Simulation summary

## CaPt2As (P63/mmc)
r2SCAN+rVV10 results
ΔHf: -0.69 eV/atom

## Rb2AuAs (Cmcm)
DFT-r2SCAN results
ΔHf: -0.60 eV/atom

## CeB3 (P2/m)
DFT-PBE results
ΔHf: -0.43 eV/atom

## CsYHgSe3 (Cmcm)
r2SCAN+rVV10 results
ΔHf: -1.47 eV/atom

## Lu2MnGa6 (Fm-3m)
DFT-PBE results
ΔHf: -0.42 eV/atom

## Nb2Mo2Fe3 (P6/mmm)
DFT-r2SCAN results
ΔHf: 0.01 eV/atom

## LiMgNiTeO6 (P1)
r2SCAN+U results
ΔHf: -1.76 eV/atom

## Gd2CBr2 (P-3m1)
r2SCAN+rVV10 results
ΔHf: -1.46 eV/atom

## CaBeCl4 (I41/a)
PBE0 results
ΔHf: -2.00 eV/atom

## RbV(CO3)2 (R-3m)
r2SCAN+rVV10 results
ΔHf: -1.94 eV/atom

## TiNi2Al4Si3 (I4/mmm)
DFT-PBE results
ΔHf: -0.37 eV/atom

## Zr5AlSn3 (P63/mcm)
DFT-PBE results
ΔHf: -0.60 eV/atom